Simulation summary

| Compound | Case | Method | Remark | Result |
|---|---|---|---|---|
| otherwise hydrogen-covered (110) surface of silicon | reaction F* + H* → HF(g) (recombinative desorption) at two bonded surface atoms (Si-F and Ge-H), lateral cell size 1.25 nm² | HSE06-D3(BJ)//r2SCAN+rVV10 | its k-points omit Γ, so the gap may be too wide | lowest unoccupied level of the slab (after the step, with any gaseous product gone, relative to vacuum) -3.92 eV |
| gaseous In(NEtMe)2 | name: bis(ethylmethylamido)indium | binary-encounter-Bethe (BEB) theory on Hartree-Fock orbitals with an ωB97M-V threshold | not checked against measurements; its ionization threshold is unsure | total electron-impact ionization cross section at 8 eV 0.174 Å²; total electron-impact ionization cross section at 10 eV 0.843 Å²; total electron-impact ionization cross section at 12 eV 1.80 Å²; total electron-impact ionization cross section at 15 eV 3.90 Å²; total electron-impact ionization cross section at 20 eV 9.04 Å²; total electron-impact ionization cross section at 30 eV 16.7 Å² |